| crystal | system | theory | remark | core-level S 2p3/2 binding energy (from the Fermi level, calibrated to one measured line) [eV] |
|---|---|---|---|---|
| bare Mo(110) | S atom (bonded to H and C, and to 2 Mo of the surface) of intact adsorbed EtSH, coverage 0.89 per nm² | r2SCAN ΔSCF on r2SCAN+rVV10 geometries | its lab check passed, but had no case like this; at best metastable, as a reacted form is lower | 164.02 |